First-principles data

TaMo2 in Cmcm, (001) surface, 11.2 Å film; PBEsol; mean NN distance: 2.685 Å; film thickness measured between the outermost atomic centers: 8.909 Å; minimum nearest-neighbour distance: 2.654 Å
ordered Ba0.5Sr0.5Zr0.5Ti0.5O3 in Pmmm, no. 47; SCAN; directional harmonic mean hole mass ⟨1/m_h*⟩⁻¹: 1.289 m_0